DFT results

We ran r2SCAN meta-GGA on an ordered alloy with indium at a site fraction x = 1/16 on the germanium sublattice of Ge (germanium) (Fd-3m) (F-43m Ge15In cell, zero net charge, (111)[11-2] shear deformation with all other strains free to relax) and found that its Ge–Ge distance for the most elongated Ge–Ge neighbor pair under 0% shear strain is 2.453 angstrom, its Ge–Ge distance for the most elongated Ge–Ge neighbor pair under 1.4% shear strain is 2.456 angstrom, its Ge–Ge distance for the most elongated Ge–Ge neighbor pair under 3.5% shear strain is 2.461 angstrom, its Ge–Ge distance for the most elongated Ge–Ge neighbor pair under 7% shear strain is 2.469 angstrom, its Ge–Ge distance for the most elongated Ge–Ge neighbor pair under 10.5% shear strain is 2.479 angstrom and its Ge–Ge distance for the most elongated Ge–Ge neighbor pair under 14% shear strain is 2.489 angstrom.